DFT results

[DFT (r2SCAN)] Hf₃ZrTa₄Nb₄ in Cm, monoclinic: mean density of states in a window of roughly ±0.4 eV centred on EF = 1.210 states/eV per atom, energy of mixing ΔE_mix (reference states: HfTaNb and ZrTaNb, both in space group P3m1) = 0.134 meV per atom
[r²SCAN-L] KLuO₂ in R3̄m, rhombohedral: computed band-gap energy = 3.92 eV
[DFT (r2SCAN)] HgZn₇S₆Se₂ in P3m1, trigonal, neutral Vac_{Zn} (site 6 of 7), vs. pure elements, 48 atoms/cell: ΔEf = 3.87 eV
[DFT-PBEsol] Y2Hf3Zn2 in R3m, Hg substituting for Zn (next to 4 Hf, 4 Y and 3 Zn), 1 in 8: mean density of states in a window of roughly ±0.4 eV centred on EF = 0.717 states/eV per atom